First-principles data

[r²SCAN+D3(BJ)] rhombohedral ordered In0.5Al0.5 in #166: electronic DOS in a window of about ±0.2 eV centered on the Fermi energy = 0.421 states/eV per atom, average Fermi velocity = 14.17 10⁵ m/s
[r²SCAN+rVV10] monoclinic ordered WSe0.25S1.75 in #8, -1% (100) biaxial strain: orientationally averaged effective hole mass (harmonic average) = 0.719 m0
[rVV10] hexagonal Zn2AsI in #187, at 0.5 GPa: electronic DOS g(EF) = 0.225 states/eV per atom, average Fermi velocity = 5.334 10⁵ m/s
[PET-MAD-S 1.6 (machine-learned potential)] CuInS2 in C2/m: minimum optical phonon frequency ω_min at the Γ point (imaginary modes negative) = 21.92 cm-1
[DFT-PBE] zinc-blende InAs in F-43m: lattice constant a = 6.173 Å, density ρ = 5.357 g cm⁻³, mean NN distance = 2.673 Å, minimum first-shell coordination distance d_min of In = 2.673 Å, maximum first-shell In–neighbour separation r_max = 2.673 Å [lab value: a = 6.059 Å (cubic, 300 K), density 5.67 g/cm³ (zincblende, 300 K)]
[HSE06@PBE] orthorhombic barium metaplumbate, -1% [100] uniaxial strain: calculated minimum direct band gap = 0.502 eV
[DFT-PBEsol] tetragonal Zn2BaB2 in #139 (remark: doubtful: it includes the strain energy of another functional's geometry): formation energy from the elements = 0.37 eV/atom
[PET-OMat-S (machine-learned potential)] RuCu2Al in Fm-3m, on the lattice of ZrCu2Al: minimum optical phonon frequency ω_min at the Γ point (imaginary modes negative) = 105.1 cm-1
[DFT-PBE] Heusler Zn2CuAu, -1% [111] uniaxial strain: lattice constant a = 6.158 Å, density ρ = 11.13 g cm⁻³, mean NN distance = 2.637 Å, minimum first-shell coordination distance d_min of Au = 2.653 Å, maximum first-shell Au–neighbour separation r_max = 2.671 Å [lab value: unstrained Zn2CuAu (β″, Heusler (Cu2MnAl type), Fm-3m): a = 6.127 Å (alloy 25.22 Au, 24.72 Cu, 50.06 at.% Zn)]
[DFT-PBE] monoclinic Cu3Zn7 in #5: electronic DOS in a window of about ±0.2 eV centered on the Fermi energy = 0.248 states/eV per atom
[GFN1-xTB (tight binding)] rhombohedral SnSi6C7 in #160, +3% biaxial strain in (0001), no Poisson relaxation: electron effective mass = 0.69 m0
[rSCAN] tetragonal TiYGe in #129: electronic DOS in a window of about ±0.2 eV centered on the Fermi energy = 0.931 states/eV per atom
[SevenNet-0 (machine-learned potential)] MgCdZnO3 in P3m1, -2% biaxial strain in the (11-20) plane: E_strained − E_unstrained = 6.758 meV/atom, average in-plane stress (σxx + σyy)/2 (tensile > 0) = -4.899 GPa
[MACE-MPA-0 (machine-learned potential)] tetragonal ordered InAs0.6Sb0.4 in #119, -2.4% (001) biaxial strain: volume = 31.6 Å^3/atom
[DFT-PBE] GaC6 in P6/mmm: density ρ = 2.322 g cm⁻³, mean NN distance = 1.722 Å, lattice constant a = 4.270 Å, c-axis lattice parameter = 6.421 Å, average distance from the Ga site to its 30 nearest neighbors = 3.975 Å
[DFT-PBEsol] InAlPSb in P3m1, +1.5% biaxial strain in the (11-20) plane: volume = 27.8 Å^3/atom
[DFT-PBEsol] orthorhombic In3Sb in #25: electronic DOS in a window of about ±0.2 eV centered on the Fermi energy = 0.437 states/eV per atom, average Fermi velocity = 8.749 10⁵ m/s
[DFT-PBE] rhombohedral TiMg2SiO6 in #146, at 9 GPa: minimum optical phonon frequency ω_min at the Γ point (imaginary modes negative) = 250.2 cm-1, direction-averaged optical dielectric constant = 4.028, directionally averaged long-wavelength refractive index = 2.007, Δn (ne − no) = -0.196
[DFT-PBE] trigonal ordered Sc0.5In0.5N in #156: calculated Eg = 1.48 eV
[DFT-PBEsol] monoclinic ordered Mg0.5Zn0.5Se in #8, +1.6% (100) biaxial strain: electron effective mass = 0.14 m0
[DFT-PBE] Ca2Pd3Ge in R-3m: formation energy from the elements = -0.78 eV/atom
[DFT-r2SCAN] monoclinic NiCoBi2O6 in #15: maximum atom-resolved spin moment = 1.590 Bohr magnetons
[DFT-PBEsol] cubic Si3N4 (silicon nitride) in #227, lattice parameters set to Ge3N4 values (remark: doubtful): orientationally averaged effective hole mass (harmonic average) = 0.796 m0
[DFT-PBE] monoclinic Zn2MnTe3 in #8: formation energy from the elements = -0.35 eV/atom